## K3Ta2SbO9 in P-3m1, no. 164
GW (G0W0@HSE06) results
calculated band gap: 5.08 eV

## GaAlSe2 in Pnma, no. 62, with the lattice vectors of GaAlTe2
hybrid DFT (HSE06) results
remark: doubtful: a control may not isolate what it is meant to, or may not be quite as described
calculated band gap: 2.24 eV